orthorhombic ordered Sn0.5Si3.5Ge3C in Imm2 by r²SCAN => ΔH_f 0.35 eV/atom